Simulation summary

| compound | symmetry | experimental value | functional | bulk modulus K [GPa] |
|---|---|---|---|---|
| shannonite (Pb2O(CO3)) | - | - | DFT-r2SCAN | 22 |
| monoclinic La2Ir2Al | C2/c | - | DFT-r2SCAN | 105 |
| rhombohedral Rh3InSnS2 | R-3m | - | DFT-r2SCAN | 118 |
| orthorhombic Sc6TiIn5 | Cmmm | - | DFT-r2SCAN | 74 |
| monoclinic La2Ni2Ge | C2/c | - | DFT-r2SCAN | 83 |
| orthorhombic ScCu2Ga2 | Immm | - | DFT-r2SCAN | 107 |
| trigonal SrBiTeO6 | P-31c | - | DFT-r2SCAN | 83 |
| LaMgAg | P-62m | - | DFT-r2SCAN | 50 |
| wurtzite CdTe | P63mc | CdTe (cubic, F-43m): bulk modulus 42.4 GPa (298 K) | r2SCAN+rVV10 | 42 |
| LaNi | Cmcm | - | DFT-r2SCAN | 54 |
| monoclinic CaWSbO6 | C2/c | - | r2SCAN+U | 106 |
| LiH3As2O7 | C2/m | - | DFT-r2SCAN | 43 |
| trigonal ZnGeSe2 | P3m1 | - | r2SCAN+rVV10 | 52 |
| monoclinic AgPdO2 | P2/m | - | DFT-r2SCAN | 135 |
| triclinic Cu2C4N2H4SI2 | P-1 | - | r2SCAN+rVV10 | 18 |
| orthorhombic La2NTe | Cccm | - | r2SCAN+rVV10 | 48 |